Simulation summary

Task: estimate the LDA result for a perovskite SrTiO₃/CaHfO₃ (001) superlattice (1 and 1 cation planes in turn, stress-free, space group Pc, pseudocubic axes a ≤ b) (remark: not checked against measurements; the cell is polar, so this may be a frozen ferroelectric's response; omits the quantum motion that keeps real SrTiO3 non-polar).
Answer: ionic polarization from formal charges 17.7 μC/cm²

Q: What does HSE06 on r2SCAN geometries give for an O atom (bonded to 1 Ga and 2 Zn; 3.29 Å from the defect) at an O vacancy holding one H (charge -1; as H on metal; the missing O was bonded to 4 Zn; nearest metals Zn at 1.6 Å, Zn at 1.8 Å, Zn at 1.9 Å, Zn at 2.1 Å and Zn at 2.9 Å) in amorphous Ga-Zn oxide (Ga:Zn = 1:2) (remark: such values missed their lab check; a learned potential made the glass; it may ionize in a larger cell; metals trap two of the electrons, and in HSE06 such forms are almost never as stable as charge +1)?
A: The quadrupole coupling C_Q of ¹⁷O is -5.96 MHz.

Task: estimate the r2SCAN result for an O atom (neighbours Ga at 1.87 Å (which has 4 O), Zn at 1.98 Å (3 O), Zn at 2.01 Å (5 O), Zn at 2.15 Å (4 O); 2.55 Å from the defect) at an O vacancy holding one H (charge +1; as H on metal; the missing O was bonded to 1 In and 3 Zn; nearest metals Zn at 1.9 Å, Zn at 1.9 Å, Zn at 1.9 Å, In at 2.4 Å and Zn at 3.4 Å) in a-InGaZnO (In:Ga:Zn = 1:1:4) (remark: such values missed their lab check; a learned potential made the glass; the sign means little, as η is near 1).
Answer: quadrupole coupling C_Q of ¹⁷O -3.56 MHz and field-gradient asymmetry η 0.93

Q: What does r2SCAN give for Ti-doped polar orthorhombic ZrO₂ (Pca2₁) with Ti on 6.25% of cation sites ((111) film at 0% biaxial strain, one quasi-random Zr30Ti2O64 cell) (remark: not checked against measurements)?
A: The mean static permittivity (at fixed strain) is 28.3, the static permittivity normal to the film (at fixed strain) is 28.3, the mean optical permittivity is 5.13, the static permittivity along the long axis a (at fixed strain) is 23.1, the static permittivity along b (at fixed strain) is 30.5 and the static permittivity along the polar axis c (at fixed strain) is 31.4.

Q: What does ωB97X-D3(BJ) give for the pre-reactive complex of the abstraction WF₆ + H → WF₅ + HF in the gas phase (doublet)?
A: The W-F distance (bond that the reaction breaks) is 1.84 Å, the W-F Mayer bond order (bond that the reaction breaks) is 1.09, the H-F distance (bond that the reaction forms) is 3.45 Å and the H-F Mayer bond order (bond that the reaction forms) is 0.00.

Q: What does ωB97X-D3(BJ) give for gaseous Ta(NtBu)(NH2)3⁺ (doublet, cation of: triamido(tert-butylimido)tantalum)?
A: The zero-point energy is 5.485 eV.

Task: estimate the RPBE ΔSCF on r2SCAN+rVV10 geometries result for a surface Ru atom (bonded to 6 Al and 4 Ru, and to Cl of the adsorbate; 0.1 Å above the adsorbate-free surface's top heavy atom; one of 2 alike) beside reacted AlCl3 (split into AlCl2 (on Ru) and Cl (on Al and Ru)) on clean RuAl(110) surface (coverage 1.00 per nm²) (remark: its lab check passed, but had no case like this; other products may be lower).
Answer: core-level Ru 3d5/2 binding-energy shift (relative to the substrate's own line) -0.05 eV

Q: What does optB88-vdW//rev-vdW-DF2 give for Me-amd* + CH₃OH* → HMe-amd* + CH₃O* on the Rh(111) surface (HMe-amd: N,N'-dimethylacetamidine, Me-amd: N,N'-dimethylacetamidinate) (remark: the same calculation in rev-vdW-DF2 missed its lab check)?
A: The activation barrier from the separately adsorbed reactants is 0.18 eV.

Q: What does DD-RSH-CAM give for substitutional B on the N site (BN) in monoclinic ordered Sc₀.₁₂₅Al₀.₈₇₅N in Cm, #8 (an ordered alloy, on the 2a site with 4 Al neighbours at a mean 1.94 Å)?
A: The transition level above valence band (+4/+1) is 2.25 eV, the transition level below conduction band (+4/+1) is 3.77 eV, the transition level above valence band (+1/0) is 2.56 eV, the transition level below conduction band (+1/0) is 3.46 eV, the transition level above valence band (0/-1) is 3.23 eV and the transition level below conduction band (0/-1) is 2.78 eV.

Task: estimate the r2SCAN+rVV10 result for Co(CO)3(NO) adsorbed on bare α-Al2O3(0001) (coverage 0.73 per nm², intact) (remark: a bond of the surface opens).
Answer: net Bader charge on the adsorbate -0.39 e and vacuum level shift on adsorption 0.06 eV

Task: estimate the transition-state theory on rev-vdW-DF2//r2SCAN+rVV10 result for the reaction OH* + triazole → C2H2N3* + H2O (triazole = 1,2,4-triazole) on methyl-terminated amorphous SiO₂ with residual OH (2.8 Si-CH₃ and 1.4 OH per nm²), a model of SiOCH (1.45 nm² cell, gas at 10 Pa) (remark: this method missed its lab check on sticking probabilities; one patch of a glass that a learned potential made; the slab may have a lower form).
Answer: Arrhenius activation energy of the reaction from the adsorbed state (250 °C) 1.46 eV, log10 of the rate constant of the reaction from the adsorbed state in s⁻¹ (250 °C) -2.0, log10 of the reverse rate constant in s⁻¹ (250 °C) 8.7 and log10 of the reaction probability per collision (250 °C) -11.0

Task: estimate the r2SCAN+rVV10 result for the reaction H* + H* → H2(g) (recombinative desorption) at neighbouring atoms of two dimers in one row (Si-H and Si-H) on otherwise clean Si(001)-2x1, the first atom's dimer partner being one C atom (2.36 nm² cell) (remark: not checked against measurements).
Answer: reaction energy (to the separated products) 1.73 eV, reaction energy (to the adsorbed products, before desorption) 1.74 eV and desorption energy of the gaseous product -0.01 eV